Calculated properties

alpha-cristobalite SiO2 (101) surface carrying 4.9 × 10¹⁴ single silanols/cm², band of the bend of OH bonded to Si (mixed with the Si-O stretch of OH bonded to Si; motion of the slab's own bonds; one mode per cell) at the reacting site before the step O-SiMe3* + SiH(NMe2)3 → O-SiH(NMe2)2* + SiMe3(NMe2) (earlier: SiMe3(NMe2) binds at O-H and loses NMe2 as HNMe2), in-plane cell area of 1.6 nm² by r2SCAN+rVV10 => share of the assigned vibration in the band 63 %